formula, symmetry, case, theory, result
Na3MnH6, R-3, -2.4% biaxial strain in the (11-20) plane, r²SCAN+rVV10, magnetic moment 0.2 μB/atom
Co2Zn2Ge, P-3m1, -, HSE06, computed band gap 0.0 eV
Zn3STe2, "Cmc2_1, No. 36", -, GGA-PBEsol, electron effective mass 0.11 m0
Al6P5As, P-4m2, -, PET-OMAD-S (machine-learned potential), Voigt–Reuss–Hill shear modulus 41.43 GPa; E_Hill 106.0 GPa; C11 143.9 GPa; C12 35.18 GPa; C13 61.39 GPa; C33 117.1 GPa